Ga4NbRh5 in P4/mmm, no. 123; r²SCAN; N(EF): 0.31 per eV per atom
FeGe2Mg in Cmcm, no. 63; r²SCAN; N(EF): 0.31 per eV per atom
YPd8In2 in C2/m; r²SCAN; N(EF): 0.43 per eV per atom
YBi2SbO8 in Cmmm; r²SCAN; N(EF): 0.16 per eV per atom
LaSc6Y in P-6m2, no. 187; r²SCAN; N(EF): 1.13 per eV per atom
CuHfS4Sn in Imma, no. 74; r²SCAN; N(EF): 0.26 per eV per atom
CuNi2Se4 in Cmmm, no. 65; r²SCAN; N(EF): 0.37 per eV per atom
AgPd4Sb in C2/m, no. 12; r²SCAN; N(EF): 0.40 per eV per atom